Relaxed structures from a DFT study of Y on Al's site next to interstitial N in AlN (P63mc)

They can include metastable forms, forms that only their symmetry keeps from distorting, and reference structures, such as a clean host or a free molecule. Many lattices were held, and may come from another functional. Learned potentials proposed many of the starting structures, and made any amorphous part.

A supercell with the defect (35 Al, 37 N and 1 Y atoms, charge -1), relaxed in r2SCAN:
73
Lattice="-7.7678 -2.6908 -4.9789 7.7678 2.6908 -4.9789 4.6607 -8.0725 4.9789" pbc="T T T"
N 1.559 -0.895 -8.077
N -1.556 -0.926 -8.004
Al 0.019 -1.782 -7.465
N 2.954 -6.405 -5.581
N -1.575 -4.462 -5.566
N 1.449 -4.359 -5.56
N 4.742 -4.404 -5.571
N -3.105 -1.82 -5.588
N 0.027 -1.761 -5.596
N 3.099 -1.816 -5.568
N 4.667 0.849 -5.567
Al 4.719 -6.247 -4.987
Al -3.134 -3.599 -4.97
Al 3.104 -3.636 -5.004
Al -0.054 -3.516 -4.958
Al -1.546 -0.967 -5.027
Al 1.566 -0.893 -4.975
Al 4.648 -0.945 -4.98
Al 1.366 -6.114 -4.897
Al 6.278 1.545 -4.902
N -1.553 -1.233 -3.198
N -4.68 -6.315 -3.068
N 4.675 -6.276 -3.053
N 7.804 -6.263 -3.062
N -1.528 -6.232 -3.095
N -3.146 -3.66 -3.074
N 0.017 -3.627 -3.08
N 3.087 -3.595 -3.102
N 6.154 -3.573 -3.071
N 1.545 -0.889 -3.069
N 4.643 -0.913 -3.087
N 7.726 -0.857 -3.074
N 1.532 -6.286 -3.022
Al -0.02 -7.191 -2.493
Al 3.112 -7.183 -2.498
Al 6.237 -7.179 -2.512
Al -3.058 -7.129 -2.473
Al -4.688 -4.521 -2.484
Al -1.544 -4.474 -2.483
Al 1.557 -4.485 -2.489
Al 4.628 -4.476 -2.508
Al 7.693 -4.454 -2.489
Al -3.112 -1.882 -2.492
Al 0.015 -1.857 -2.462
Al 3.094 -1.809 -2.492
Al 6.199 -1.784 -2.484
Al 9.254 -1.766 -2.461
Al 4.662 0.871 -2.482
N -1.43 -9.832 -0.583
N -0.006 -7.185 -0.615
N 6.261 -7.186 -0.626
N 11.473 -4.999 -0.599
N -1.532 -4.476 -0.582
N 1.583 -4.49 -0.619
N 4.646 -4.454 -0.621
N 7.725 -4.474 -0.582
N 0.082 -1.934 -0.581
N 3.099 -1.803 -0.596
N 3.121 -7.178 -0.509
Al 1.505 -6.252 -0.055
Al 4.744 -6.239 -0.054
Al 0.059 -8.952 0.012
Al -1.521 -6.255 0.016
Al 7.796 -6.278 -0.007
Al 0.042 -3.654 0.024
Al 3.098 -3.59 0.006
Al 6.177 -3.566 0.001
Al 1.536 -0.872 -0.025
N 1.264 -6.124 1.775
N 4.932 -6.129 1.791
N 7.834 -6.279 1.877
Y 3.109 -7.178 2.345
Al 6.292 -7.154 2.508

A supercell with the defect (35 Al, 37 N and 1 Y atoms, charge -1), relaxed in HSE06:
73
Lattice="-7.7678 -2.6908 -4.9789 7.7678 2.6908 -4.9789 4.6607 -8.0725 4.9789" pbc="T T T"
N 1.559 -0.895 -8.077
N -1.556 -0.925 -8.003
Al 0.02 -1.783 -7.465
N 2.954 -6.414 -5.587
N -1.575 -4.462 -5.566
N 1.45 -4.359 -5.559
N 4.742 -4.405 -5.57
N -3.104 -1.82 -5.588
N 0.027 -1.761 -5.595
N 3.099 -1.816 -5.568
N 4.667 0.849 -5.566
Al 4.719 -6.247 -4.987
Al -3.134 -3.598 -4.971
Al 3.104 -3.637 -5.004
Al -0.054 -3.516 -4.958
Al -1.546 -0.967 -5.027
Al 1.566 -0.893 -4.974
Al 4.649 -0.945 -4.98
Al 1.369 -6.114 -4.898
Al 6.279 1.549 -4.903
N -1.554 -1.227 -3.196
N -4.68 -6.315 -3.067
N 4.674 -6.277 -3.053
N 7.804 -6.263 -3.061
N -1.528 -6.232 -3.094
N -3.146 -3.66 -3.074
N 0.017 -3.626 -3.079
N 3.087 -3.595 -3.102
N 6.154 -3.573 -3.071
N 1.545 -0.889 -3.068
N 4.644 -0.913 -3.086
N 7.727 -0.858 -3.073
N 1.533 -6.286 -3.022
Al -0.02 -7.191 -2.494
Al 3.112 -7.182 -2.497
Al 6.237 -7.179 -2.513
Al -3.058 -7.13 -2.472
Al -4.688 -4.521 -2.484
Al -1.544 -4.473 -2.483
Al 1.557 -4.485 -2.489
Al 4.628 -4.476 -2.508
Al 7.693 -4.454 -2.489
Al -3.112 -1.882 -2.491
Al 0.014 -1.855 -2.462
Al 3.094 -1.809 -2.492
Al 6.2 -1.784 -2.484
Al 9.255 -1.769 -2.46
Al 4.662 0.871 -2.483
N -1.431 -9.832 -0.582
N -0.006 -7.185 -0.616
N 6.261 -7.187 -0.627
N 11.464 -4.993 -0.605
N -1.532 -4.476 -0.582
N 1.583 -4.49 -0.619
N 4.646 -4.454 -0.621
N 7.725 -4.474 -0.582
N 0.082 -1.933 -0.58
N 3.099 -1.803 -0.595
N 3.121 -7.178 -0.508
Al 1.505 -6.253 -0.055
Al 4.745 -6.239 -0.055
Al 0.059 -8.952 0.012
Al -1.521 -6.254 0.016
Al 7.795 -6.278 -0.007
Al 0.042 -3.654 0.025
Al 3.098 -3.59 0.006
Al 6.177 -3.566 0.001
Al 1.536 -0.872 -0.025
N 1.268 -6.127 1.776
N 4.929 -6.131 1.792
N 7.834 -6.28 1.877
Y 3.11 -7.177 2.342
Al 6.291 -7.154 2.508

A supercell with the defect (35 Al, 37 N and 1 Y atoms, charge -1), relaxed in PBEsol:
73
Lattice="-7.7678 -2.6908 -4.9789 7.7678 2.6908 -4.9789 4.6607 -8.0725 4.9789" pbc="T T T"
N 1.561 -0.894 -8.079
N -1.556 -0.922 -8.004
Al 0.021 -1.782 -7.468
N 2.955 -6.407 -5.604
N -1.575 -4.462 -5.563
N 1.449 -4.36 -5.555
N 4.746 -4.404 -5.566
N -3.104 -1.82 -5.589
N 0.03 -1.759 -5.597
N 3.099 -1.82 -5.566
N 4.664 0.849 -5.564
Al 4.726 -6.243 -4.989
Al -3.135 -3.597 -4.968
Al 3.105 -3.642 -5.005
Al -0.058 -3.513 -4.955
Al -1.545 -0.966 -5.033
Al 1.567 -0.894 -4.972
Al 4.648 -0.947 -4.979
Al 1.365 -6.118 -4.898
Al 6.276 1.548 -4.904
N -1.555 -1.229 -3.2
N -4.681 -6.316 -3.065
N 4.672 -6.278 -3.055
N 7.804 -6.262 -3.058
N -1.531 -6.231 -3.093
N -3.147 -3.66 -3.071
N 0.016 -3.624 -3.077
N 3.087 -3.595 -3.103
N 6.155 -3.573 -3.068
N 1.545 -0.889 -3.066
N 4.644 -0.914 -3.085
N 7.729 -0.859 -3.07
N 1.534 -6.289 -3.022
Al -0.025 -7.194 -2.495
Al 3.112 -7.182 -2.495
Al 6.238 -7.18 -2.515
Al -3.063 -7.132 -2.469
Al -4.69 -4.522 -2.482
Al -1.544 -4.471 -2.481
Al 1.557 -4.485 -2.492
Al 4.627 -4.476 -2.509
Al 7.694 -4.456 -2.485
Al -3.113 -1.88 -2.489
Al 0.014 -1.85 -2.458
Al 3.095 -1.81 -2.491
Al 6.202 -1.784 -2.481
Al 9.259 -1.772 -2.456
Al 4.661 0.87 -2.484
N -1.429 -9.829 -0.577
N -0.006 -7.185 -0.617
N 6.261 -7.189 -0.628
N 11.471 -4.993 -0.622
N -1.531 -4.473 -0.58
N 1.585 -4.488 -0.621
N 4.644 -4.453 -0.622
N 7.722 -4.477 -0.579
N 0.083 -1.932 -0.577
N 3.098 -1.802 -0.593
N 3.122 -7.178 -0.509
Al 1.507 -6.253 -0.061
Al 4.744 -6.24 -0.059
Al 0.064 -8.949 0.015
Al -1.514 -6.251 0.02
Al 7.792 -6.28 -0.006
Al 0.045 -3.656 0.028
Al 3.098 -3.589 0.008
Al 6.174 -3.566 0.003
Al 1.535 -0.869 -0.025
N 1.267 -6.127 1.772
N 4.927 -6.132 1.79
N 7.83 -6.282 1.878
Y 3.108 -7.178 2.325
Al 6.287 -7.157 2.512

A supercell with the defect (35 Al, 37 N and 1 Y atoms, charge -1), relaxed in RPBE:
73
Lattice="-7.7678 -2.6908 -4.9789 7.7678 2.6908 -4.9789 4.6607 -8.0725 4.9789" pbc="T T T"
N 1.561 -0.894 -8.079
N -1.557 -0.922 -8.003
Al 0.021 -1.781 -7.468
N 2.954 -6.399 -5.596
N -1.576 -4.462 -5.564
N 1.446 -4.357 -5.555
N 4.747 -4.402 -5.567
N -3.104 -1.821 -5.589
N 0.03 -1.758 -5.598
N 3.098 -1.82 -5.566
N 4.664 0.85 -5.565
Al 4.727 -6.242 -4.987
Al -3.136 -3.598 -4.968
Al 3.105 -3.642 -5.006
Al -0.06 -3.511 -4.955
Al -1.545 -0.966 -5.034
Al 1.568 -0.893 -4.972
Al 4.648 -0.947 -4.98
Al 1.361 -6.116 -4.895
Al 6.276 1.544 -4.901
N -1.555 -1.232 -3.201
N -4.681 -6.318 -3.065
N 4.674 -6.277 -3.053
N 7.806 -6.262 -3.058
N -1.529 -6.231 -3.094
N -3.149 -3.662 -3.071
N 0.017 -3.625 -3.077
N 3.086 -3.595 -3.104
N 6.153 -3.572 -3.068
N 1.544 -0.888 -3.066
N 4.643 -0.914 -3.086
N 7.727 -0.858 -3.07
N 1.534 -6.29 -3.02
Al -0.024 -7.194 -2.496
Al 3.113 -7.182 -2.496
Al 6.239 -7.18 -2.515
Al -3.061 -7.131 -2.47
Al -4.692 -4.524 -2.482
Al -1.545 -4.471 -2.481
Al 1.557 -4.485 -2.492
Al 4.626 -4.476 -2.509
Al 7.692 -4.456 -2.485
Al -3.114 -1.883 -2.489
Al 0.015 -1.852 -2.458
Al 3.093 -1.811 -2.491
Al 6.2 -1.784 -2.482
Al 9.256 -1.771 -2.456
Al 4.661 0.869 -2.484
N -1.427 -9.829 -0.577
N -0.006 -7.186 -0.617
N 6.262 -7.189 -0.629
N 11.478 -4.999 -0.614
N -1.531 -4.473 -0.58
N 1.587 -4.489 -0.621
N 4.643 -4.453 -0.622
N 7.723 -4.478 -0.58
N 0.085 -1.936 -0.577
N 3.098 -1.802 -0.594
N 3.123 -7.178 -0.511
Al 1.507 -6.253 -0.063
Al 4.745 -6.24 -0.061
Al 0.065 -8.949 0.016
Al -1.514 -6.251 0.02
Al 7.793 -6.28 -0.007
Al 0.045 -3.659 0.028
Al 3.098 -3.589 0.008
Al 6.174 -3.566 0.001
Al 1.535 -0.869 -0.026
N 1.263 -6.126 1.771
N 4.93 -6.13 1.788
N 7.833 -6.282 1.877
Y 3.108 -7.179 2.33
Al 6.289 -7.156 2.512
